DFT results

| Formula | Case | Functional | Remark | Shortest Si-Co bond distance [angstrom] | Longest Si-Co bond distance [angstrom] | d(Si–Si) [angstrom] | Si–I bond length to the adsorbate [angstrom] |
|---|---|---|---|---|---|---|---|
| pristine CoSi2(111) terminated by a complete Si–Co–Si triple layer | surface Si atom (bonded to 3 Co and Si, and to I of the adsorbate; level with the adsorbate-free surface's top heavy atom; one of 2 alike) beside reacted SiH2I2 (split into SiH2 (on Co and Si) and 2 × I (on Co and Si)), coverage 0.91 per nm² | r2SCAN+rVV10 | other products may be lower | 2.22 | 2.34 | 2.56 | 2.76 |